Simulation summary

| Formula | Symmetry | System | Functional | Result |
|---|---|---|---|---|
| AsNa2O6Sb | Imma, orthorhombic | - | r2SCAN meta-GGA | modulus of rigidity (G) 94 GPa; Young's modulus of elasticity 231 GPa |
| barium copper antimonide Ba6CuSb2 | P-62m, hexagonal | - | r2SCAN meta-GGA | calculated density 4.98 g/cm3; energy relative to competing phases 91 meV/atom; E_coh per atom 3.02 eV per atom; density of states at the Fermi level 0.28 per eV per atom |
| MoNNb11O39Sr8Tl4 | P1, triclinic | - | r²SCANh | net magnetic moment μ 0.0 μ_B/atom |
| zirconium manganese iridium boride Zr2MnIr5B2 | P4/mbm, tetragonal | - | r2SCAN meta-GGA | maximum local magnetic moment 3.86 μB; saturation magnetisation μ_0M_s 0.00 T; magnitude of the spin polarization at the Fermi level 0.00 %; energy gain of the FM state over the most stable alternative spin configuration -33 meV per magnetic atom |
| Cu7N16Ta7TcTi | C2/m, monoclinic | - | r2SCAN meta-GGA | net magnetic moment μ 0.0 μ_B/atom |
| O4PSn | C2, monoclinic | - | r2SCAN meta-GGA | formation energy from the elements -2.1 eV per atom |
| Ba2CeN2 | R-3m | - | r²SCAN+U | mean atomic volume 26 Å³ per atom |
| tungsten molybdenum gold silicide W2MoAu2Si5 | P4/nmm, tetragonal | (0 0 1) facet, another cut | r2SCAN meta-GGA | surface formation energy 1.1 J/m2 |